hexagonal CrMoRu6 (P-6m2, no. 187), under uniaxial strain of +1% in the [11-20] direction / r²SCAN+SOC / density of states within about 0.2 eV of the Fermi level: 1.051 states/eV per atom
rhombohedral CuCN2 (R-3m, no. 166) / r²SCAN+D3(BJ) / density of states within about 0.2 eV of the Fermi level: 0.483 states/eV per atom / mean Fermi velocity: 3.923 10⁵ m/s
orthorhombic CaCu3PdZn2 (Fmm2, no. 42), (001) plane strained biaxially by -0.8% / vdW-DF (remark: doubtful) / density of states within about 0.2 eV of the Fermi level: 0.343 states/eV per atom
rhombohedral SbNiF6 (R-3, no. 148), at 6 GPa / SCAN / density of states within about 0.2 eV of the Fermi level: 0.227 states/eV per atom / spin polarisation near the Fermi level: -85.55 % / largest spin moment on one atom: 1.704 μB
tetragonal Sb2InSn (P4/mmm, no. 123), (001) plane strained biaxially by -2% / r²SCAN (remark: doubtful: the k-mesh, or the interpolation on it, may be too coarse) / density of states within about 0.2 eV of the Fermi level: 0.460 states/eV per atom / mean Fermi velocity: 9.358 10⁵ m/s
tetragonal AuSn2Bi (P4/mmm, no. 123) / TM / density of states within about 0.2 eV of the Fermi level: 0.484 states/eV per atom / mean Fermi velocity: 10.01 10⁵ m/s
Mo8Ni (I4/mmm) / r²SCAN / density of states within about 0.2 eV of the Fermi level: 0.980 states/eV per atom / shear modulus (Hill average): 86.49 GPa / Young's modulus (Hill average): 233.6 GPa / elastic constant C11: 380.8 GPa / elastic constant C12: 195.1 GPa / elastic constant C13: 194.8 GPa
orthorhombic TiNbRu3Al3 (Pmm2, no. 25) / r²SCAN / density of states within about 0.2 eV of the Fermi level: 0.681 states/eV per atom